When zinc blende Al0.67Sc0.33N with Ca on 4.17% of the cation sites and Hf on 4.17% of the cation sites (stress-free, one quasi-random Al28Sc16Hf2Ca2N48 cell) is calculated with HSE06 on r2SCAN+rVV10 geometries (remark: not checked against measurements), the total energy relative to the wurtzite structure is 128.1 meV per formula unit.
When layered hexagonal AlN alloyed with Sr and Zr (4.17% and 4.17% of the cation sublattice, respectively), flat layers imposed (stress-free, one quasi-random Al44Sr2Zr2N48 cell) is calculated with r2SCAN meta-GGA (remark: not checked against measurements), the total energy relative to the wurtzite structure is 246.8 meV per formula unit.
When layered hexagonal (held flat) GaN with Be on 12.5% of the cation sites and Ti on 12.5% of the cation sites (stress-free, one quasi-random Ga36Be6Ti6N48 cell) is calculated with GGA-PBEsol (remark: not checked against measurements), the total energy relative to the wurtzite structure is 316.8 meV per formula unit.
We ran r2SCAN+rVV10 on Cr-substituted GaN in the rocksalt structure (Cr cation-site fraction 16.7%) (stress-free, one quasi-random Ga40Cr8N48 cell) (remark: this method missed its lab check; an electronic state is unsure) and found that its total energy relative to the wurtzite structure is 506.4 meV per formula unit.
We ran HSE06 on r2SCAN+rVV10 geometries on zinc and molybdenum co-doped GaN, rocksalt phase, at 37.5% and 12.5% of the cation sites, respectively (stress-free, one quasi-random Ga24Zn18Mo6N48 cell) (remark: the same calculation in r2SCAN+rVV10 missed its lab check; a structure wasn't relaxed in its final electronic state; a structure has almost no gap, so the k-mesh may be too coarse) and found that its total energy relative to the wurtzite structure is 534.6 meV per formula unit.
We ran HSE06 on r2SCAN+rVV10 geometries on zinc and zirconium co-doped Al₀.₇₅Sc₀.₂₅N, rocksalt phase, at 2.08% and 2.08% of the cation sites, respectively (stress-free, one quasi-random Al34Sc12ZrZnN48 cell) (remark: the same calculation in r2SCAN+rVV10 missed its lab check) and found that its total energy relative to the wurtzite structure is 168.8 meV per formula unit.
We ran GGA-PBEsol on zinc-blende-type AlN alloyed with Ga and Lu at cation fractions of 16.7% and 16.7%, respectively (stress-free, one quasi-random Al32Ga8Lu8N48 cell) (remark: not checked against measurements) and found that its total energy relative to the wurtzite structure is 48.8 meV per formula unit.
When Hf-doped rocksalt ZnO with Hf on 2.08% of cation sites and charge-compensating cation vacancies on 2.08% (stress-free, one quasi-random Zn46HfO48 cell) is calculated with GGA-PBEsol (remark: the same calculation in r2SCAN+rVV10 missed its lab check), the total energy relative to the wurtzite structure is 182.1 meV per formula unit.
We ran HSE06 on r2SCAN+rVV10 geometries on layered hexagonal GaN alloyed with Zn and Ge (25% and 25% of the cation sublattice, respectively), flat layers imposed (stress-free, one quasi-random Ga24Zn12Ge12N48 cell) (remark: not checked against measurements) and found that its total energy relative to the wurtzite structure is 461.4 meV per formula unit.
When rock salt Al0.75Sc0.25N with As on 8.33% of the anion sites (stress-free, one quasi-random Al36Sc12N44As4 cell) is calculated with r2SCAN meta-GGA (remark: the same calculation in r2SCAN+rVV10 missed its lab check), the total energy relative to the wurtzite structure is 341.6 meV per formula unit.
We ran DFT-LDA on zinc-blende-type AlN alloyed with Li and Ta at cation fractions of 12.5% and 12.5%, respectively (stress-free, one quasi-random Al36Li6Ta6N48 cell) (remark: not checked against measurements) and found that its total energy relative to the wurtzite structure is -3.8 meV per formula unit.
When layered hexagonal AlN alloyed with Sr and Si (8.33% and 8.33% of the cation sublattice, respectively), flat layers imposed (stress-free, one quasi-random Al40Sr4Si4N48 cell) is calculated with GGA-PBEsol (remark: not checked against measurements), the total energy relative to the wurtzite structure is 267.1 meV per formula unit.